Compound, Space group, measured, Theory, Electronic permittivity by r2SCAN
AlC2NSi2, "P3m1, no. 156", -, DFT (r2SCAN), 5.77
Br8CsIn5O12Te4, "P1, no. 1", -, DFT (r2SCAN), 3.71
AgI2Na, "P4/mmm, no. 123", -, DFT (r2SCAN), 4.84
κ-Ga2O3, Pna21, "Ga2O3 (β, C2/m): electronic permittivity 3.57", DFT (r2SCAN), 3.88
AlLiMgP2, "I-4, no. 82", -, DFT (r2SCAN), 6.81
O10Sn3Zn4, "Pmn2_1, no. 31", -, DFT (r2SCAN), 4.28
matlockite-type lead fluorobromide, -, -, DFT (r2SCAN), 4.80
Rb2SSeTe, "Cc, no. 9", -, DFT (r2SCAN), 5.81